Calculated properties

(110) SrMgLaIn surface in F-43m, 5.6 Å slab / PBEsol / surface energy per unit area 0.6 J m⁻²
(100) MoB surface in I4<sub>1</sub>/amd, 4.7 Å slab / HSE06 / density of states within about 0.2 eV of the Fermi energy 0.465 states/eV per atom
(110) elpasolite K<sub>2</sub>NaCrF<sub>6</sub> surface, 8.8 Å slab / r2SCAN+rVV10 (remark: doubtful: it includes the strain energy of another functional's geometry) / surface energy per unit area 0.6 J m⁻²
KSmS<sub>2</sub> in R-3m / r²SCAN / density of states within about 0.2 eV of the Fermi energy 1.291 states/eV per atom / Fermi velocity averaged over the Fermi surface 0.385 10⁵ m/s / spin polarization near E<sub>F</sub> 100 % / highest spin magnetic moment among all atomic sites 5.003 Bohr magnetons
Yb2Co3NiSi4 in C222 / TM / density of states within about 0.4 eV of the Fermi energy 0.505 states/eV per atom
(10-10) BaPdAg<sub>2</sub>Ga<sub>4</sub> surface in R-3m, 3.8 Å slab / r2SCAN+D3(BJ)-ATM / WF 3.8 eV
ScZr2In3 in Cmmm / r²SCAN / density of states within about 0.4 eV of the Fermi energy 0.732 states/eV per atom
weberite (Na<sub>2</sub>MgAlF<sub>7</sub>), neutral Na vacancy (V<sub>Na</sub>) (4-fold site), 44 atoms per supercell / SOGGA11 / net spin magnetic moment per cell 1 Bohr magnetons / highest spin magnetic moment among all atomic sites 0.082 Bohr magnetons
MgLaNO in Pca2<sub>1</sub> / PBEsol / cell volume per atom 15 Å³ per atom
LaLuO<sub>2</sub>Te in I4mm / SevenNet-l3i5 (machine-learned potential) / C11 141.7 GPa / C12 47.44 GPa / C13 30.71 GPa / C33 89.49 GPa / C44 -5.37 GPa
SbGaS<sub>2</sub>Te in Cc, Bi substitutional on Te (Bi<sub>Te</sub>), site fraction 1/6 / PBEsol (remark: doubtful) / substitutional energy 0.8 eV
Hf<sub>3</sub>Zr<sub>4</sub>CN<sub>6</sub> in P1, neutral N vacancy (V<sub>N</sub>) (site 1 of 6), 28-atom cell, μ<sub>i</sub> = μ<sub>i</sub>(pure element) / PBEsol / formation enthalpy 3.4 eV
UO2F2, sheet / BEEF-vdW / electron affinity χ 7.0 eV
Tl<sub>2</sub>HfCl<sub>4</sub>IBr in Cm / r²SCAN / Voigt–Reuss–Hill shear modulus 4.11 GPa / E<sub>VRH</sub> 11.20 GPa / highest Γ-point phonon frequency of the simulation cell 316.9 cm-1 / mixing enthalpy with respect to C2/m Tl<sub>2</sub>HfCl<sub>4</sub>Br<sub>2</sub> and C2/m Tl<sub>2</sub>HfCl<sub>4</sub>I<sub>2</sub> 2.797 meV per atom / Voigt-Reuss-Hill Poisson ratio ν<sub>VRH</sub> 0.362 / aggregate compressional wave velocity V<sub>P</sub> 1.867 km/s
CuPt-type PdAg, neutral Ag-on-Pd antisite (Ag<sub>Pd</sub>), 32 atoms per supercell / r2SCAN+D3(BJ)-ATM+SOC / density of states within about 0.4 eV of the Fermi energy 0.422 states/eV per atom
Zr4GaSnC2 in P-6m2 / PBEsol / density of states within about 0.4 eV of the Fermi energy 0.323 states/eV per atom
monoclinic Ga<sub>2</sub>S<sub>3</sub> in Cc, Be substitutional on Ga (Be<sub>Ga</sub>) (site 2 of 2), site fraction 1/12 / r2SCAN+D3(BJ)-ATM (remark: doubtful: it includes the strain energy of another functional's geometry) / substitutional energy 0.6 eV
(010) SrZrPdTe<sub>3</sub> surface in P2<sub>1</sub>/m, 6.2 Å slab / r²SCAN / mean nearest-neighbour (NN) spacing 2.817 Å / distance between the top and bottom atomic planes of the slab 5.592 Å / minimum distance between any two atoms 2.638 Å
Y2PdGe in P21/m, (110) surface, 10.0 Å film / HSEsol / density of states within about 0.2 eV of the Fermi energy 0.545 states/eV per atom
(11-20) LaRuSbO<sub>6</sub> surface in P312, 7.9 Å slab / N12 / highest spin magnetic moment among all atomic sites 1.335 Bohr magnetons
KInS in Cmcm / HSEsol / calculated occupied-unoccupied gap 0.172 eV
K2AgAuTe2 in P-6m2, (11-20) surface, 9.4 Å film / HSE06 (remark: doubtful: it includes the strain energy of another functional's geometry) / surface energy per unit area 0.3 J m⁻²
WTiSiC3 in P3m1, (11-20) surface, 6.3 Å film / r²SCAN / density of states within about 0.2 eV of the Fermi energy 0.333 states/eV per atom
TiTaO4 in P21/c, (001) surface, 10.1 Å film / MACE-MPA-0 (machine-learned potential) / surface energy per unit area 0.8 J m⁻²
Hg<sub>5</sub>SeTe<sub>4</sub> in I-4 / Stillinger-Weber (force field) / C44 18.39 GPa / Voigt-Reuss-Hill Poisson ratio ν<sub>VRH</sub> 0.346 / aggregate compressional wave velocity V<sub>P</sub> 2.809 km/s / transverse elastic wave velocity in the polycrystal 1.363 km/s / Debye temperature derived from elastic moduli 142.9 K
TiPtAl<sub>5</sub> in P4/mmm, neutral Al vacancy (V<sub>Al</sub>) (11-fold site), 28 atoms per supercell / LDA / density of states within about 0.4 eV of the Fermi energy 0.475 states/eV per atom
Ba6HfO8 in Fm-3m, Ca substituting for Ba, 1 in 12 / PBEsol / calculated largest spacing between adjacent energy levels near the Fermi level 2.611 eV / calculated occupied-unoccupied gap 2.611 eV
Pt2PdSe6 in P-31m, sheet, 1 layer / PBEsol / electron affinity χ 4.6 eV
LaW<sub>2</sub>Si<sub>2</sub>C in P4/mmm, Al substitutional on Si (Al<sub>Si</sub>), site fraction 1/8 / HSE06 / density of states within about 0.4 eV of the Fermi energy 0.316 states/eV per atom
Pt<sub>2</sub>NiCuAl<sub>6</sub> in P3m1, Ge substitutional on Al (Ge<sub>Al</sub>) (next to 3 Cu and 3 Pt), site fraction 1/24 / PBEsol / density of states within about 0.4 eV of the Fermi energy 0.214 states/eV per atom
(110) Ti<sub>3</sub>MoCu<sub>2</sub> surface in P4/mmm, 4.4 Å slab / PBEsol / surface energy per unit area 2.1 J m⁻²
SrAu4ZnIn, (100) film, about 7 Å thick, with Ag for the outermost Au / PBEsol / density of states within about 0.2 eV of the Fermi energy 0.354 states/eV per atom